1. gallium nitride, pair made of a N self-interstitial and Mn on the Ga site, charge 0, spin 5/2, about C1 symmetry, nucleus: Mn with 5 N at 1.89 to 2.07 Å, part of the defect and with the most spin: DD-PBE0 on HSE06 geometries (remark: not checked against measurements; a state with opposed spins is lower; not HSE06's ground state; the sign means little, as η is near 1) manganese-55 quadrupolar coupling constant -27.7 MHz